Computed values

Task: estimate the harmonic transition-state theory on rev-vdW-DF2 result for the reaction CNH2* → NH2* + C* on Al-terminated Al3Ti(110) (remark: this method missed its lab check on barriers; a lower minimum than the products' lies just after the saddle).
Answer: log10 k<sub>b</sub> (s⁻¹ per site, unit coverages) at 300 °C 0.2

Task: estimate the harmonic transition-state theory on r2SCAN+rVV10//rev-vdW-DF2 result for the reaction AlHCl* → AlCl* + H* on Co(0001) (remark: the same calculation in rev-vdW-DF2 missed its lab check on barriers; the saddle is mainly another motion than the bond's breaking).
Answer: log₁₀ of the forward rate constant k<sub>f</sub> (s⁻¹) at 200 °C 10.5, log₁₀ of the forward rate constant k<sub>f</sub> (s⁻¹) at 300 °C 10.8, log₁₀ of the forward rate constant k<sub>f</sub> (s⁻¹) at 400 °C 11.1 and log10 k<sub>b</sub> (s⁻¹ per site, unit coverages) at 300 °C 3.5